First-principles data

We ran r2SCAN on Y$_{6}$In$_{2}$ON in Fm$\bar{3}$m, no. 225 and found that its ε′(633 nm) is -3.3 and its imaginary permittivity ε″ at 633 nm is 28.